Relaxed structures from a DFT study of these cases:
- tetrakis(dimethylamido)hafnium adsorbed on a full inhibitor layer of butanethiol (bound by BuSH → C4H9S* + ½ H2; 5.3 per nm²) on W(110), with half a layer of O in threefold hollows (2×1)
- the reaction Hf(NMe2)4 → C8H23HfN4* + H* (by C-H scission, on the surface's metal atoms; Hf(NMe2)4 = tetrakis(dimethylamido)hafnium) at a full inhibitor layer of butanethiol (bound by BuSH → C4H9S* + ½ H2; 5.3 per nm²) on W(110), with half a layer of O in threefold hollows (2×1)
- the reaction [C4H9S]* + Hf(NMe2)4 → NMe2* + [C4H9S]Hf(NMe2)3 (Hf(NMe2)4 = tetrakis(dimethylamido)hafnium) at a full inhibitor layer of butanethiol (bound by BuSH → C4H9S* + ½ H2; 5.3 per nm²) on W(110), with half a layer of O in threefold hollows (2×1)
- the reaction Hf(NMe2)4 → Hf(NMe2)3* + NMe2* (Hf(NMe2)4 = tetrakis(dimethylamido)hafnium) at a full inhibitor layer of butanethiol (bound by BuSH → C4H9S* + ½ H2; 5.3 per nm²) on W(110), with half a layer of O in threefold hollows (2×1)
- tetrakis(dimethylamido)hafnium adsorbed on a full inhibitor layer of butanethiol (bound by BuSH → C4H9S* + ½ H2; 5.3 per nm²), less one molecule per cell, on W(110), with half a layer of O in threefold hollows (2×1)
- the reaction Hf(NMe2)4 → C8H23HfN4* + H* (by C-H scission, on the surface's metal atoms; Hf(NMe2)4 = tetrakis(dimethylamido)hafnium) at a full inhibitor layer of butanethiol (bound by BuSH → C4H9S* + ½ H2; 5.3 per nm²), less one molecule per cell, on W(110), with half a layer of O in threefold hollows (2×1)
- the reaction Hf(NMe2)4 → Hf(NMe2)3* + NMe2* (Hf(NMe2)4 = tetrakis(dimethylamido)hafnium) at a full inhibitor layer of butanethiol (bound by BuSH → C4H9S* + ½ H2; 5.3 per nm²), less one molecule per cell, on W(110), with half a layer of O in threefold hollows (2×1)
- the reaction [C4H9S]* + Hf(NMe2)4 → NMe2* + [C4H9S]Hf(NMe2)3 (Hf(NMe2)4 = tetrakis(dimethylamido)hafnium) at a full inhibitor layer of butanethiol (bound by BuSH → C4H9S* + ½ H2; 5.3 per nm²), less one molecule per cell, on W(110), with half a layer of O in threefold hollows (2×1)

They can include metastable forms and reference structures, such as a clean host or a free molecule. Learned potentials proposed many of the starting structures, and made any amorphous part.

A slab (C40H96HfN4O12S8W96), relaxed in r2SCAN+rVV10 with the first 48 atoms held:
257
Lattice="13.7798 0 0 -3.9889 12.308 0 0 0 32.5" pbc="T T F"
W 4.714 0.513 6
W 11.604 0.513 6
W 0.363 1.538 6
W 7.253 1.538 6
W 2.901 2.564 6
W 9.791 2.564 6
W 5.439 3.59 6
W 12.329 3.59 6
W 1.088 4.615 6
W 7.978 4.615 6
W 3.626 5.641 6
W 10.516 5.641 6
W -0.725 6.667 6
W 6.165 6.667 6
W 1.813 7.692 6
W 8.703 7.692 6
W -2.538 8.718 6
W 4.351 8.718 6
W 0 9.744 6
W 6.89 9.744 6
W 2.538 10.77 6
W 9.428 10.77 6
W -1.813 11.795 6
W 5.077 11.795 6
W 0 0 8.235
W 6.89 0 8.235
W 2.538 1.026 8.235
W 9.428 1.026 8.235
W 5.077 2.051 8.235
W 11.967 2.051 8.235
W 0.725 3.077 8.235
W 7.615 3.077 8.235
W 3.264 4.103 8.235
W 10.154 4.103 8.235
W -1.088 5.128 8.235
W 5.802 5.128 8.235
W 1.45 6.154 8.235
W 8.34 6.154 8.235
W 3.989 7.18 8.235
W 10.879 7.18 8.235
W -0.363 8.205 8.235
W 6.527 8.205 8.235
W 2.176 9.231 8.235
W 9.066 9.231 8.235
W -2.176 10.257 8.235
W 4.714 10.257 8.235
W 0.363 11.282 8.235
W 7.253 11.282 8.235
W 1.072 4.625 10.445
W -2.548 8.722 10.444
W 4.718 0.518 10.48
W 11.589 0.53 10.45
W 7.234 1.548 10.514
W 0.341 1.558 10.471
W 2.904 2.571 10.458
W 9.791 2.564 10.472
W 5.431 3.599 10.506
W 12.317 3.592 10.469
W 7.981 4.621 10.483
W 3.611 5.667 10.461
W 10.496 5.655 10.507
W -0.729 6.667 10.452
W 6.173 6.676 10.46
W 1.802 7.694 10.48
W 8.686 7.701 10.507
W 4.334 8.736 10.454
W -0.012 9.74 10.499
W 6.873 9.77 10.468
W 2.535 10.765 10.476
W 9.421 10.779 10.451
W -1.823 11.8 10.496
W 5.062 11.801 10.479
W 2.488 0.96 12.642
W 0.727 3.038 12.645
W 5.754 5.049 12.644
W 4 7.146 12.632
W 7.251 11.232 12.633
W 13.613 0.012 12.689
W 6.843 0.057 12.685
W 11.906 2.071 12.735
W 7.631 3.069 12.735
W 3.099 4.141 12.686
W 10.113 4.157 12.683
W -1.044 5.136 12.732
W 1.379 6.178 12.7
W 10.893 7.165 12.674
W 6.393 8.23 12.704
W -0.499 8.275 12.655
W 9.054 9.163 12.676
W -2.27 10.268 12.71
W 4.62 10.259 12.744
W 0.392 11.281 12.73
W 9.496 1.019 12.76
W 2.204 9.217 12.773
W 4.9 2.083 12.853
W 8.157 6.18 12.875
O 0.919 1.377 13.844
O 4.194 5.521 13.83
O 7.437 9.613 13.838
O -1.238 11.616 13.834
O 7.866 1.345 13.886
O -0.787 3.4 13.882
O 6.028 3.452 13.891
O 11.111 5.493 13.862
O 2.453 7.455 13.861
O 9.381 7.561 13.915
O 0.489 9.523 13.876
O 5.72 11.566 13.871
S 8.647 4.462 14.547
S 5.368 0.381 14.556
S 10.011 10.76 14.589
S 3.327 2.828 14.737
S -0.023 6.233 14.69
S 10.645 1.893 14.821
S 6.627 6.922 14.754
S 3.332 10.094 14.827
H 7.681 12.056 15.333
H 1.152 4.245 15.413
H 4.149 7.881 15.449
H -2.37 12.277 15.826
C 11.378 0.616 15.924
H 5.311 3.515 15.94
H 4.09 4.772 15.922
C 0.651 5.052 15.948
H 11.038 8.444 15.925
H -1.029 10.188 15.893
H 8.598 7.663 15.957
C 3.871 8.78 15.998
H 7.311 8.855 16.004
H 7.205 0.266 16.092
C 4.248 3.704 16.084
C 7.528 7.791 16.118
C -2.841 11.33 16.092
C 6.173 0.598 16.207
H -1.186 4.004 16.187
H 10.402 4.351 16.175
C 9.358 4.655 16.24
H 12.29 1.069 16.33
H 6.162 1.674 16.393
H 9.308 5.726 16.449
H 1.852 8.223 16.434
H 1.402 5.614 16.509
H 4.768 9.174 16.487
H 5.564 12.01 16.547
C -1.861 10.292 16.597
C -0.464 4.522 16.826
H -3.643 11.507 16.814
C -2.49 8.932 16.875
H 1.362 11.071 16.932
C 10.404 0.21 17.015
H 8.645 2.768 16.951
C 2.76 8.485 16.992
H -0.66 7.811 17.112
C 8.561 3.824 17.227
H 7.497 4.079 17.154
C 1.419 12.117 17.249
H 4.373 0.165 17.304
H -0.991 5.354 17.303
H 0.536 2.71 17.413
C 3.741 3.236 17.434
H 3.378 6.462 17.355
H 10.342 9.071 17.409
H 10.008 1.096 17.527
H 3.742 2.141 17.478
H 7.109 6.147 17.453
C 7.055 7.242 17.452
H -1.434 10.686 17.531
H 7.589 10.788 17.504
H 2.701 3.543 17.566
H 5.998 7.485 17.593
H 2.528 9.385 17.573
C -1.567 8.033 17.681
C 0.044 3.563 17.896
H -2.05 7.085 17.926
C 3.129 7.352 17.945
C 7.082 11.602 18.037
H 11.936 2.554 18.218
H 5.629 3.477 18.415
H 1.096 6.757 18.437
H 0.809 4.062 18.504
H 8.904 7.448 18.539
H 4.042 7.618 18.491
H 5.373 10.364 18.548
H 3.107 11.834 18.544
H 0.635 0.596 18.599
C 4.59 3.779 18.578
H 4.586 4.875 18.555
C 7.865 7.787 18.625
H -1.266 8.509 18.619
H 7.901 8.879 18.566
C 2.08 12.213 18.619
H 7.866 12.159 18.566
H 10.132 3.835 18.684
C 9.06 4.043 18.653
C 12.698 3.085 18.796
H 6.154 0.958 18.912
H 8.948 5.101 18.915
C 2.025 7.029 18.944
H 9.653 10.552 18.927
C 6.094 11.023 19.042
H 2.197 0.141 19.294
H 12.212 3.937 19.279
H 8.457 2.114 19.444
H 1.206 10.389 19.401
C 1.179 0.479 19.549
H 5.527 11.818 19.534
H -0.732 2.416 19.584
H 2.308 6.199 19.595
H 1.809 7.892 19.579
C 8.345 3.177 19.681
H 7.276 3.397 19.714
H -2.572 10.123 19.65
C 1.317 11.438 19.686
H 6.599 10.443 19.82
H 0.311 11.845 19.822
C 4.115 3.28 19.936
C 10.216 10.543 19.872
H 1.269 1.476 19.993
H 4.156 2.188 19.984
C 7.285 7.367 19.969
H 3.079 3.578 20.122
H 7.235 6.278 20.056
H 6.268 7.752 20.09
N -3.47 11.867 20.447
H 11.001 2.081 20.597
H 9.702 9.857 20.551
H 8.748 3.338 20.683
H 1.824 11.475 20.652
H 4.726 3.673 20.751
H 7.884 7.742 20.802
H 11.152 0.385 21.059
C 11.147 1.409 21.455
H 2.681 1.232 21.9
H 12.378 3.777 21.851
H 10.26 1.502 22.102
N 12.375 1.688 22.174
Hf 13.613 0.081 22.3
C 12.428 3.042 22.669
H 9.173 8.776 22.865
H 6.826 9.719 22.873
C 2.7 1.082 22.982
N 8.62 10.813 23.097
H 3.518 0.379 23.202
H -0.422 3.207 23.217
H 10.514 9.89 23.165
H 6.629 11.451 23.196
H 11.59 3.259 23.348
H 2.964 2.044 23.447
C 9.467 9.681 23.419
C 7.236 10.575 23.43
N 1.425 0.59 23.459
H 9.436 9.435 24.491
H 7.108 10.355 24.501
C 1.439 0.362 24.89
H -1.772 11.948 25.181
H -3.513 12.276 25.228
H 1.632 1.291 25.446

A slab (C40H96HfN4O12S8W96), relaxed in r2SCAN+rVV10 with the first 48 atoms held:
257
Lattice="13.7798 0 0 -3.9889 12.308 0 0 0 32.5" pbc="T T F"
W 4.714 0.513 6
W 11.604 0.513 6
W 0.363 1.538 6
W 7.253 1.538 6
W 2.901 2.564 6
W 9.791 2.564 6
W 5.439 3.59 6
W 12.329 3.59 6
W 1.088 4.615 6
W 7.978 4.615 6
W 3.626 5.641 6
W 10.516 5.641 6
W -0.725 6.667 6
W 6.165 6.667 6
W 1.813 7.692 6
W 8.703 7.692 6
W -2.538 8.718 6
W 4.351 8.718 6
W 0 9.744 6
W 6.89 9.744 6
W 2.538 10.77 6
W 9.428 10.77 6
W -1.813 11.795 6
W 5.077 11.795 6
W 0 0 8.235
W 6.89 0 8.235
W 2.538 1.026 8.235
W 9.428 1.026 8.235
W 5.077 2.051 8.235
W 11.967 2.051 8.235
W 0.725 3.077 8.235
W 7.615 3.077 8.235
W 3.264 4.103 8.235
W 10.154 4.103 8.235
W -1.088 5.128 8.235
W 5.802 5.128 8.235
W 1.45 6.154 8.235
W 8.34 6.154 8.235
W 3.989 7.18 8.235
W 10.879 7.18 8.235
W -0.363 8.205 8.235
W 6.527 8.205 8.235
W 2.176 9.231 8.235
W 9.066 9.231 8.235
W -2.176 10.257 8.235
W 4.714 10.257 8.235
W 0.363 11.282 8.235
W 7.253 11.282 8.235
W 1.073 4.627 10.45
W 4.335 8.736 10.446
W 4.716 0.519 10.475
W 11.597 0.53 10.456
W 0.339 1.557 10.481
W 7.233 1.554 10.514
W 2.902 2.569 10.457
W 9.798 2.565 10.467
W 5.428 3.6 10.503
W 12.318 3.597 10.476
W 7.984 4.626 10.48
W 3.607 5.667 10.46
W 10.5 5.655 10.506
W -0.722 6.672 10.459
W 6.172 6.676 10.459
W 1.799 7.697 10.479
W 8.687 7.702 10.505
W -2.546 8.724 10.451
W -0.011 9.745 10.51
W 6.873 9.773 10.461
W 2.542 10.771 10.466
W 9.421 10.779 10.453
W -1.827 11.799 10.499
W 5.063 11.805 10.476
W 2.49 0.941 12.636
W 0.728 3.037 12.646
W 5.752 5.044 12.635
W 3.996 7.148 12.626
W 7.263 11.224 12.634
W 6.817 0.056 12.689
W 9.506 1.025 12.75
W 11.9 2.066 12.747
W 7.635 3.07 12.704
W 3.102 4.133 12.686
W 10.109 4.166 12.683
W 1.376 6.183 12.718
W 10.87 7.145 12.677
W 6.377 8.24 12.687
W -0.488 8.278 12.675
W 9.027 9.142 12.652
W 4.629 10.271 12.722
W 0.388 11.268 12.698
W 9.646 12.297 12.721
W -1.032 5.143 12.75
W 2.205 9.227 12.763
W -2.322 10.284 12.75
W 4.895 2.076 12.866
W 8.174 6.188 12.879
O 0.926 1.391 13.85
O 7.87 1.36 13.845
O 4.185 5.516 13.819
H -1.898 8.649 13.835
O -1.193 11.621 13.839
O -0.793 3.395 13.887
O 6.046 3.446 13.885
O 11.127 5.482 13.884
O 2.468 7.474 13.871
O 9.375 7.568 13.942
O 0.528 9.534 13.881
O 7.46 9.609 13.854
O 5.718 11.565 13.858
S 5.387 0.412 14.635
S 8.652 4.466 14.573
S 6.584 6.887 14.689
S 10.643 1.863 14.84
S 3.336 2.846 14.752
S 0.033 6.171 14.763
S 3.321 10.183 14.782
S 10.069 10.847 14.758
H 7.519 11.938 15.343
H 1.029 4.052 15.367
H 4.262 8.033 15.416
H 1.458 0.389 15.765
C 11.258 0.513 15.93
H 7.436 0.703 15.861
H 5.279 3.78 15.88
H 3.896 4.849 15.925
C 0.648 4.89 15.948
H 8.378 7.87 16.022
C 3.895 8.904 15.96
H -1.655 11.185 15.978
C -2.64 11.648 16.046
C 6.397 0.921 16.098
H 6.287 2.007 16.137
C 4.206 3.813 16.068
H 10.492 4.607 16.111
C 7.295 7.803 16.129
H 6.898 8.818 16.05
H -1.339 4.202 16.224
C 9.431 4.829 16.207
H 9.302 5.907 16.329
H 1.883 8.254 16.263
H -0.772 8.901 16.314
H 12.183 0.893 16.371
H 1.487 5.337 16.487
H -2.201 7.06 16.461
H 4.731 9.347 16.511
H 5.362 12.036 16.476
H 0.206 2.405 16.946
C -0.476 4.433 16.856
C 2.752 8.518 16.877
C 10.212 0.186 16.98
H 3.42 6.513 17.094
H 8.974 2.968 17.152
H 7.666 4.128 17.222
H 5.807 6.711 17.224
C 8.755 4.03 17.305
H 10.417 8.138 17.266
C 5.965 0.262 17.391
H 9.849 1.11 17.446
C 3.823 3.283 17.435
C 6.823 7.085 17.384
C 11.244 7.438 17.433
C -0.648 8.84 17.394
C -3.218 11.502 17.439
H 2.273 11.515 17.377
H 4.875 0.283 17.507
H 4.079 2.221 17.515
H -0.778 5.236 17.543
H 2.465 9.375 17.501
H 9.562 11.943 17.49
H 2.736 3.34 17.558
H 7.435 6.197 17.554
H 7.097 10.634 17.614
C -0.121 3.181 17.65
H -3.335 10.441 17.7
H 11.617 2.491 17.828
C 3.142 7.342 17.752
H 0.174 9.379 17.853
H 10.882 6.595 18.024
N -1.439 8.112 18.14
C 6.741 11.564 18.071
H 1.774 0.936 18.208
H 1.144 6.611 18.17
H 0.733 3.381 18.31
H 4.042 7.597 18.323
H 7.715 1.024 18.361
H 5.587 4.011 18.435
H -1.295 11.764 18.36
C 6.637 0.998 18.547
H 6.308 2.04 18.524
C 12.478 2.686 18.471
H 4.247 5.119 18.469
H 6.106 8.772 18.479
C -2.306 12.181 18.458
C 4.499 4.06 18.56
C 6.832 7.968 18.623
H 7.613 12.019 18.553
C 9.204 4.468 18.698
C 2.051 6.901 18.709
H 7.804 8.461 18.72
H 4.788 10.827 18.673
H 10.295 4.404 18.765
H 8.952 5.526 18.839
H 12.712 1.768 19.014
C 5.68 11.275 19.124
H 12.171 3.439 19.201
H 2.376 6.045 19.306
H 1.787 7.709 19.398
H 5.365 12.199 19.618
H 8.867 2.594 19.734
H 7.475 3.674 19.738
C 8.565 3.642 19.806
H 5.518 6.713 19.806
C 6.369 0.411 19.92
C 4.103 3.553 19.939
C 6.493 7.199 19.894
H 9.652 7.665 19.871
H 6.044 10.594 19.897
C -2.798 12.014 19.888
H 0.195 0.14 20.015
H 1.272 10.156 20.018
H 2.812 11.72 20.014
H 5.295 0.332 20.11
H 4.373 2.501 20.063
H 3.021 3.63 20.085
H 7.226 6.411 20.092
H -0.493 10.275 20.061
H -2.866 10.954 20.145
Hf -1.279 7.797 20.315
H 9.054 9.225 20.443
H -0.137 4.182 20.476
H 0.716 5.723 20.527
H 1.857 0.187 20.609
H 6.801 1.033 20.709
H 4.591 4.119 20.737
C 9.605 8.324 20.747
C 0.394 10.016 20.662
H 8.846 4.004 20.797
H 6.461 7.855 20.768
N -1.352 5.87 20.911
C -0.091 5.15 20.989
H 11.215 4.157 21.149
N 10.931 8.649 21.23
N 0.302 8.661 21.174
H 10.42 5.7 21.497
H 9.008 7.807 21.512
H 2.367 8.392 21.524
H 0.444 10.758 21.47
C 11.363 5.156 21.581
H 0.192 4.958 22.035
C 1.4 8.309 22.041
H 10.317 10.399 22.242
H 1.292 7.284 22.396
C -2.894 9.476 22.418
H 11.583 5.02 22.651
H -1.885 9.748 22.73
H 1.439 8.973 22.915
H 10.401 8.945 23.249

A slab (C40H96HfN4O12S8W96), relaxed in r2SCAN+rVV10 with the first 48 atoms held:
257
Lattice="13.7798 0 0 -3.9889 12.308 0 0 0 32.5" pbc="T T F"
W 4.714 0.513 6
W 11.604 0.513 6
W 0.363 1.538 6
W 7.253 1.538 6
W 2.901 2.564 6
W 9.791 2.564 6
W 5.439 3.59 6
W 12.329 3.59 6
W 1.088 4.615 6
W 7.978 4.615 6
W 3.626 5.641 6
W 10.516 5.641 6
W -0.725 6.667 6
W 6.165 6.667 6
W 1.813 7.692 6
W 8.703 7.692 6
W -2.538 8.718 6
W 4.351 8.718 6
W 0 9.744 6
W 6.89 9.744 6
W 2.538 10.77 6
W 9.428 10.77 6
W -1.813 11.795 6
W 5.077 11.795 6
W 0 0 8.235
W 6.89 0 8.235
W 2.538 1.026 8.235
W 9.428 1.026 8.235
W 5.077 2.051 8.235
W 11.967 2.051 8.235
W 0.725 3.077 8.235
W 7.615 3.077 8.235
W 3.264 4.103 8.235
W 10.154 4.103 8.235
W -1.088 5.128 8.235
W 5.802 5.128 8.235
W 1.45 6.154 8.235
W 8.34 6.154 8.235
W 3.989 7.18 8.235
W 10.879 7.18 8.235
W -0.363 8.205 8.235
W 6.527 8.205 8.235
W 2.176 9.231 8.235
W 9.066 9.231 8.235
W -2.176 10.257 8.235
W 4.714 10.257 8.235
W 0.363 11.282 8.235
W 7.253 11.282 8.235
W 1.073 4.627 10.45
W 4.334 8.736 10.446
W 4.716 0.519 10.474
W 11.597 0.53 10.456
W 0.339 1.556 10.48
W 7.234 1.553 10.514
W 2.902 2.568 10.458
W 9.798 2.565 10.467
W 5.427 3.599 10.503
W 12.318 3.597 10.476
W 7.983 4.626 10.479
W 3.606 5.667 10.459
W 10.501 5.655 10.505
W -0.722 6.671 10.459
W 6.172 6.675 10.459
W 1.799 7.697 10.479
W 8.686 7.701 10.505
W -2.547 8.724 10.45
W -0.01 9.745 10.51
W 6.872 9.773 10.461
W 2.542 10.771 10.465
W 9.421 10.778 10.454
W -1.828 11.799 10.499
W 5.063 11.804 10.476
W 2.49 0.94 12.636
W 0.727 3.036 12.645
W 5.752 5.042 12.634
W 3.995 7.148 12.626
W 7.263 11.224 12.635
W 6.815 0.056 12.689
W 9.506 1.024 12.749
W 11.899 2.066 12.747
W 7.633 3.07 12.702
W 3.101 4.133 12.686
W 10.107 4.167 12.683
W -1.032 5.142 12.75
W 1.375 6.182 12.718
W 10.869 7.145 12.675
W 6.375 8.241 12.687
W -0.489 8.279 12.673
W 9.026 9.14 12.651
W 4.629 10.271 12.723
W 0.387 11.267 12.696
W 9.645 12.297 12.723
W 2.205 9.228 12.764
W -2.324 10.283 12.752
W 4.895 2.074 12.867
W 8.173 6.187 12.879
O 0.926 1.391 13.85
O 7.869 1.361 13.843
O 4.184 5.515 13.819
H -1.895 8.655 13.837
O -1.192 11.619 13.839
O -0.794 3.393 13.886
O 6.046 3.445 13.885
O 11.127 5.482 13.883
O 2.467 7.474 13.87
O 9.373 7.567 13.942
O 0.528 9.533 13.881
O 7.46 9.609 13.854
O 5.718 11.564 13.859
S 5.389 0.412 14.641
S 8.651 4.466 14.575
S 6.58 6.885 14.686
S 10.639 1.865 14.84
S 3.336 2.844 14.751
S 0.035 6.165 14.764
S 3.319 10.185 14.781
S 10.072 10.848 14.763
H 7.524 11.943 15.339
H 1.017 4.036 15.364
H 4.267 8.039 15.42
H 1.49 0.386 15.744
C 11.264 0.517 15.927
H 7.445 0.705 15.855
H 5.281 3.776 15.877
H 3.899 4.848 15.924
C 0.644 4.879 15.945
H 8.363 7.878 16.028
H 6.878 8.817 16.049
C 3.889 8.906 15.963
H -1.65 11.171 15.981
C -2.627 11.651 16.041
C 6.408 0.922 16.098
H 6.297 2.008 16.139
C 4.208 3.811 16.066
H 10.492 4.63 16.109
C 7.28 7.805 16.13
H -1.343 4.198 16.223
C 9.429 4.841 16.207
H 1.876 8.254 16.247
H -0.795 8.887 16.237
H 9.289 5.918 16.325
H 12.193 0.9 16.359
H -2.255 7.124 16.394
H 1.489 5.317 16.481
H 4.718 9.353 16.522
H 5.378 12.033 16.498
C -0.481 4.431 16.855
C 2.741 8.512 16.869
C 10.233 0.186 16.989
H 0.196 2.403 16.963
H 3.402 6.503 17.07
H 8.99 2.98 17.16
H 7.671 4.128 17.224
H 5.794 6.7 17.216
C 8.761 4.04 17.308
H 10.362 8.123 17.294
C -0.668 8.848 17.318
C 5.989 0.263 17.397
C 3.827 3.282 17.434
C 6.806 7.085 17.383
C 11.22 7.449 17.395
C -3.202 11.542 17.437
H 2.293 11.516 17.379
H 4.9 0.289 17.526
H 9.873 1.109 17.46
H 4.083 2.22 17.514
H -0.781 5.242 17.534
H 2.449 9.363 17.499
H 9.589 12.006 17.485
H 2.74 3.339 17.559
H 7.425 6.204 17.56
H 7.125 10.634 17.613
C -0.132 3.185 17.66
C 3.122 7.326 17.734
H -3.341 10.489 17.721
H 11.6 2.513 17.83
H 0.154 9.397 17.763
H 10.917 6.57 17.966
H 1.112 6.615 18.13
N -1.457 8.136 18.08
C 6.782 11.567 18.073
H 1.834 0.969 18.157
H 7.754 1.012 18.35
H 0.72 3.387 18.322
H 4.018 7.571 18.315
H -1.268 11.782 18.34
H 5.594 4.008 18.429
C -2.269 12.224 18.436
C 6.677 0.997 18.544
H 6.358 2.043 18.519
C 12.46 2.699 18.477
H 4.254 5.117 18.468
H 6.055 8.762 18.473
H 7.666 12.021 18.533
C 4.506 4.058 18.558
C 6.795 7.971 18.62
C 9.205 4.487 18.7
C 2.021 6.879 18.678
H 7.758 8.482 18.717
H 4.845 10.832 18.728
H 10.295 4.429 18.771
H 8.947 5.545 18.835
H 12.683 1.777 19.019
H 12.159 3.453 19.209
C 5.748 11.284 19.154
H 2.331 6.004 19.256
H 1.767 7.675 19.384
H 5.443 12.21 19.65
H 8.871 2.615 19.739
H 7.476 3.692 19.74
C 8.567 3.663 19.81
H 5.503 6.698 19.809
H 9.638 7.72 19.81
C 6.415 0.422 19.924
C 4.115 3.549 19.938
C 6.471 7.2 19.894
H 1.213 10.212 19.906
H 6.133 10.607 19.921
C -2.754 12.106 19.872
H 0.257 0.271 19.998
H -0.554 10.292 19.954
H 2.84 11.723 20.02
H 5.343 0.365 20.127
H 4.378 2.495 20.055
H 3.035 3.633 20.091
H 7.216 6.425 20.091
H -2.857 11.055 20.154
Hf -1.301 7.854 20.263
H 9.031 9.279 20.376
H -0.161 4.236 20.489
H 0.697 5.776 20.523
H 1.924 0.272 20.577
C 0.342 10.068 20.558
H 6.868 1.041 20.704
H 4.612 4.108 20.734
C 9.586 8.381 20.684
H 8.845 4.027 20.8
H 6.43 7.857 20.766
N -1.374 5.936 20.888
C -0.116 5.213 20.987
H 11.194 4.226 21.145
N 0.281 8.725 21.105
N 10.908 8.714 21.17
H 0.375 10.833 21.346
H 8.988 7.864 21.448
H 10.392 5.773 21.458
H 2.352 8.511 21.453
C 11.335 5.233 21.561
H 0.157 5.037 22.038
C 1.388 8.416 21.975
H 10.258 10.439 22.202
H 1.304 7.395 22.349
C -2.924 9.532 22.364
H 11.546 5.115 22.634
H -1.919 9.832 22.663
H 1.415 9.096 22.836
H 10.398 8.982 23.198
